Calculated properties

PBEsol run on diffusion of Mn through the fcc Rh lattice (remark: the same calculation in r2SCAN missed its lab check) finished: Mn_Rh–V_Rh pair migration barrier = 1.88 eV